Computed values

Q: What does PET-OMat-S (machine-learned potential) give for B1 CdS (+1% (001) biaxial strain)?
A: The E(ε) − E(0) is 1.445 meV per atom and the average in-plane stress (σ<sub>xx</sub> + σ<sub>yy</sub>)/2 (tensile > 0) is 1.118 GPa.

Q: What does MACE-MPA-0 (machine-learned potential) give for TiNi<sub>5</sub> [Cmmm, no. 65] (-3% strain along the [001] axis, no transverse cell relaxation)?
A: The E(ε) − E(0) is 8.398 meV per atom and the uniaxial stress σ (positive in tension) is -8.086 GPa.

Q: What does DFT-r2SCAN give for MgO [P3m1, no. 156] (+2.4% shear deformation between [1-100] and [11-20])?
A: The E(ε) − E(0) is 1.029 meV per atom and the τ<sub>shear</sub> is 1.160 GPa.

Task: estimate the DFT-HSE06 result for Si<sub>2</sub>CGe [Pmm2, no. 25] (-0.75% [010] uniaxial strain).
Answer: E(ε) − E(0) 0.581 meV per atom and uniaxial stress σ (positive in tension) -1.685 GPa

Task: estimate the PET-OMat-S (machine-learned potential) result for B<sub>2</sub>PSb [R3m, no. 160] (+4.5% equibiaxial strain in (0001), other strain components zero).
Answer: E(ε) − E(0) 52.77 meV per atom and average in-plane stress (σ<sub>xx</sub> + σ<sub>yy</sub>)/2 (tensile > 0) 11.43 GPa

Task: estimate the r²SCAN+D4 result for CdCl2-type MgCl<sub>2</sub> (+1.8% shear deformation between [1-100] and [11-20]).
Answer: E(ε) − E(0) 0.654 meV per atom and τ<sub>shear</sub> 0.520 GPa

Q: What does DFT-r2SCAN give for BeCdO<sub>2</sub> [I-42d, no. 122] (+1% [100] uniaxial strain)?
A: The E(ε) − E(0) is 0.442 meV per atom and the uniaxial stress σ (positive in tension) is 1.415 GPa.

Q: What does DFT (LDA) give for zinc blende BN (+3.6% [111] uniaxial strain)?
A: The E(ε) − E(0) is 22.04 meV per atom and the uniaxial stress σ (positive in tension) is 32.87 GPa.

Q: What does DFT (LDA) give for CdSiP2 [I-42d] (+2.4% uniaxial strain along [110])?
A: The E(ε) − E(0) is 3.850 meV per atom and the uniaxial stress σ (positive in tension) is 2.491 GPa.

Q: What does optB88-vdW give for Ca<sub>2</sub>Cd<sub>3</sub>Se<sub>4</sub>Te [Cm, no. 8] (+0.75% [100] uniaxial strain)?
A: The E(ε) − E(0) is 0.331 meV per atom and the uniaxial stress σ (positive in tension) is 0.532 GPa.

Q: What does r²SCAN+D3(BJ) give for PtS<sub>2</sub> [R-3m, no. 166] (-3.6% (0001) biaxial strain)?
A: The E(ε) − E(0) is 35.97 meV per atom and the average in-plane stress (σ<sub>xx</sub> + σ<sub>yy</sub>)/2 (tensile > 0) is -8.361 GPa.

Q: What does DFT-PBEsol give for chalcopyrite MgSiAs<sub>2</sub> (+3.6% shear deformation between [001] and [100])?
A: The E(ε) − E(0) is 3.879 meV per atom and the τ<sub>shear</sub> is 1.482 GPa.